DFT results

Within PBEsol, a (110)-oriented surface of GeTa3 (space group P42/n) is found to have a surface energy of 2.17 J/m².
The (201) surface of Hf4C3O (space group Cmmm) was studied in r2SCAN, where its surface energy equals 1.76 J/m².
A (10-11)-oriented surface of β-Al9Mn3Si was studied in r2SCAN, where its surface energy equals 1.51 J/m².
Within r2SCAN, a (102)-oriented surface of ScSiW (space group Pnma) is found to have a surface energy of 2.34 J/m².
A (001)-oriented surface of Mo4N3 (space group I4/mmm) was studied in r2SCAN (remark: perhaps lowered by a distortion), where its surface energy equals 1.21 J/m².
A (110)-oriented surface of AuO32Zr15 (space group I-42m) was studied in r2SCAN (remark: may be polar), where its surface energy equals 1.39 J/m².
A (100)-oriented surface of Ag2K2Se4Sn (space group P2/c) was studied in r2SCAN+rVV10 (remark: may be polar), where its surface energy equals 0.80 J/m².
Within r2SCAN+rVV10, a (10-11)-oriented surface of FeSb2Se4 (space group R-3m) is found to have a surface energy of 0.33 J/m².
A (311)-oriented surface of cubic Laves phase Ni2Zr (nonmagnetic calculation) was studied in r2SCAN, where its surface energy equals 2.12 J/m².
A (30-31)-oriented surface of HfZr3 (space group P63/mmc) was studied in r2SCAN, where its surface energy equals 1.83 J/m².
Within r2SCAN+rVV10, a (411)-oriented surface of Au8Rh (space group I4/mmm) is found to have a surface energy of 1.42 J/m².
Within r2SCAN, a (01-15)-oriented surface of AsGaInP (space group R3m) is found to have a surface energy of 0.78 J/m².
Within r2SCAN, the (321) surface of Er3Cu3Sb4 (space group I-43d) (remark: may be polar) is found to have a surface energy of 1.15 J/m².
A (310)-oriented surface of Al2Nb3 (space group P4/mbm) was studied in r2SCAN, where its surface energy equals 2.37 J/m².
Within r2SCAN, a (02-21)-oriented surface of Al2Ba2Mg15 (space group R-3m) is found to have a surface energy of 0.76 J/m².
Within r2SCAN, the (10-11) surface of BaAgBi (space group P63/mmc) is found to have a surface energy of 0.54 J/m².